AlGaFe2Mn2Ti2 in No. 115 by r²SCAN -> d ln M/d ln V 1.32, bulk modulus under hydrostatic loading 109 GPa
lanthanum tin arsenide (La6SnAs4) in No. 63, Mössbauer hyperfine parameters of 119Sn by r2SCAN+rVV10 -> Sn Mössbauer isomer shift with respect to CaSnO3 or SnO2 1.93 mm/s, quadrupolar splitting for Sn 0.72 mm/s, V_zz at the Sn nucleus -8.38 ×10²¹ V/m², asymmetry parameter of the electric field gradient at Sn 0.48
CsThSe2Cl in P21/m by r2SCAN + SOC -> E_g (r2SCAN+SOC) 2.71 eV
francium palladium sulfide (FrPd2S3) in No. 166 by HSE06 -> calculated minimum vertical gap between the valence and conduction bands 1.83 eV, calculated E_g^SOC 1.78 eV, calculated minimum direct band gap with spin-orbit coupling 1.78 eV
Ra4NiRe2O12 in R-3m by HSE06 -> calculated band gap 3.39 eV
Y2Ni2Ir5 in R-3m by r²SCAN -> Y 4d partial density of states at the Fermi level per eV per Y atom 0.27, Ni 3d partial density of states at the Fermi level per eV per Ni atom 0.86, Ir 5d partial density of states at the Fermi level per eV per Ir atom 1.00
C12H14Cl2N2OSZn in P-1 by r2SCAN+rVV10 shifted to the HSE06 gap -> long-wavelength refractive index 1.78, high-frequency dielectric constant 3.16, refractive index at a wavelength of 589 nm 1.83, double refraction at long wavelengths 0.325, Δn(589 nm) 0.385, Abbe number 21
Sc4MnRu3 intermetallic in No. 139 by r²SCAN -> minimum scandium–ruthenium bond distance d_min 2.73 Å, minimum scandium–manganese bond distance d_min 2.84 Å
Ba2ZnGa2 in C2/m by r²SCAN -> Ba 5d partial density of states at the Fermi level per eV per Ba atom 0.73, Zn 3d partial density of states at the Fermi level per eV per Zn atom 0.012, Ga 4s partial density of states at the Fermi level per eV per Ga atom 0.028, Ga 4p partial density of states at the Fermi level per eV per Ga atom 0.78
MgCo2Sn4 intermetallic in No. 166 by r²SCAN -> average interband dielectric loss factor ε″ over the 800–2500 nm band 30
Pd2Zn5 intermetallic in No. 127 by r²SCAN -> imaginary dielectric function ε_2 (interband only) at 0.5 eV 43, imaginary dielectric function ε_2 (interband only) at 0.75 eV 22, imaginary dielectric function ε_2 (interband only) at 1 eV 19, imaginary dielectric function ε_2 (interband only) at 1.25 eV 12, imaginary dielectric function ε_2 (interband only) at 1.5 eV 9.2, imaginary dielectric function ε_2 (interband only) at 2 eV 10
strontium zinc manganese fluoride (SrZn2MnF8) in No. 82 by r2SCAN+U -> in-plane (ab) hole effective mass 8.9 m0